Calculated properties

W5MoIr5Cu (Pm), neutral Ir-on-W antisite defect (site 3 of 5), 24-site supercell, all Δμ = 0 relative to the elemental phases | GGA-PBEsol | formation energy -0.10 eV
Ba2NH (R3m), neutral Ba vacancy (site 1 of 2), 28-atom cell, from the pure elements | LDA (remark: doubtful: it includes the strain energy of another functional's geometry) | formation energy 4.71 eV
Pt4S2Se5Te (P3m1), neutral vacant Pt site (site 3 of 4), 36-site supercell, all Δμ = 0 relative to the elemental phases | r²SCAN (remark: doubtful: it includes the strain energy of another functional's geometry) | formation energy 3.51 eV
Mn2IrAl (F-43m), neutral vacant Mn site (next to 4 Ir and 4 Mn), 32-site supercell, all Δμ = 0 relative to the elemental phases | MACE-MPA-0 (machine-learned potential) | formation energy 1.48 eV
Pt4Cu3Al3 (P1), neutral vacant Cu site (next to 2 Al, 4 Cu and 5 Pt), 30-site supercell, all Δμ = 0 relative to the elemental phases | HSE (remark: doubtful: it includes the strain energy of another functional's geometry) | formation energy 1.27 eV
Ca4MgSn3 (C2/c), neutral interstitial N atom, 32-site supercell, all Δμ = 0 relative to the elemental phases | PET-OMAD-S (machine-learned potential) | formation energy -0.11 eV
MgCu5Ga2 (P4/mmm), neutral interstitial O atom, 32-site supercell, all Δμ = 0 relative to the elemental phases | HSE (remark: doubtful: it includes the strain energy of another functional's geometry) | formation energy -1.15 eV
WV3SeTe7 (Cm), neutral interstitial O atom, 36-site supercell, all Δμ = 0 relative to the elemental phases | r²SCAN+rVV10 | formation energy -1.56 eV